Calculated properties

According to PBE0-D3(BJ)//ωB97X-D3(BJ), dissociative electron attachment to gas-phase MoF5(NH2) forming NH2⁻ and MoF5 (remark: not checked against measurements) has a 0 K thermochemical threshold energy of 1.57 eV.
According to r²SCAN + a Boltzmann size-effect model, rock-salt NbC ((111) single crystal, in-plane transport perpendicular to [10-1], fully diffuse surface scattering (p = 0)) (remark: not checked against measurements; its bulk resistivity comes from a calculation that missed its lab check) has a 295 K resistivity of a 5 nm-thick film of 32.7 uOhm cm, a 295 K resistivity of a 10 nm-thick film of 28.3 uOhm cm and a 295 K resistivity of a 20 nm-thick film of 26.3 uOhm cm.
According to dielectric-dependent range-separated hybrid r²SCAN, interstitial S inside the layer of free-standing monolayer GaS (remark: a charge is only barely stable) has a favored charge state with the Fermi energy at the gap centre of 0.00 e, a maximum stable charge state of 2 e and a lowest thermodynamically stable charge state of -2 e.
According to LDA, w-ZnO with 4.17% Sc and 2.08% compensating vacancies on the cation sublattice (zero stress, one Zn45Sc2O48 special quasirandom structure (SQS)) has an a-axis lattice parameter of 3.205 Å and a c-axis length of 5.115 Å.
According to HSE06 on r²SCAN geometries, a Ga atom (neighbours O at 1.80, 1.81 and 1.91 Å; nearest metal Zn at 2.76 Å; 1.65 Å from the defect) with the most spin in its sphere at an O vacancy (charge +1; the missing O was bonded to 1 Ga and 2 Zn; nearest metals Ga at 1.6 Å, Zn at 1.9 Å, Ga at 3.0 Å, Zn at 3.2 Å and Ga at 3.7 Å) in amorphous InGaZnO4 of low density (5.53 g/cm³) (remark: a learned potential made the glass; this form is never the stable one in HSE06) has a s contribution to the local spin moment in the PAW sphere of 0.073 electrons, an on-site p spin magnetisation within the PAW radius of 0.099 electrons and a net spin of d character in the atom's projector augmented-wave sphere of 0.013 electrons.
According to HSE06-D3(BJ)//r²SCAN+rVV10, the reaction SiH4(g) → SiH3* + H* (dissociative adsorption; SiH3 goes to the Sn atom and H to the Si atom) at the two atoms of one dimer (bare Si and bare Sn) on clean Si(001)-2×1 (2.36 nm² cell) (remark: not checked against measurements) has an adsorption energy before reaction (negative if bound) of -0.53 eV and a reaction energy with the separated reactants as the zero of energy, to the product of -1.69 eV.
At the HSE06 on r²SCAN+rVV10 geometries level, silicon-doped HfO2, monoclinic P21/c polymorph, 6.25% cation-site doping (εxx = εyy = +1% referred to the polar phase's (111) plane, this phase's own lowest-energy orientation, one SQS realization, Hf30Si2O64) (remark: not checked against measurements; the monoclinic phase is strongly distorted) shows an offset of the highest occupied level from that of the polar Pca2_1 film, aligned at the anions of -0.03 eV and a conduction band edge relative to that of the polar Pca21 film, with levels aligned at the anions of 0.12 eV.
According to RPBE//r²SCAN+rVV10, the etch step (*Ge)2(*GeBr)GeBr + HBr(g) → (*Ge)2GeBr2 + *GeHBr (HBr breaking the Ge-Ge dimer bond) on Br/Ge(100)-(2×1) with Br-Ge-Ge-Br dimers (supercell cross-section 1.28 nm²) (remark: r2SCAN+rVV10 missed its lab check on barriers) has a ΔE‡ relative to the adsorbed reactants of 2.33 eV, a transition-state energy relative to the separated reactants of 2.38 eV, a reverse activation energy of 0.98 eV and an overall Ea (max. rise from any state to a later state) of 2.38 eV.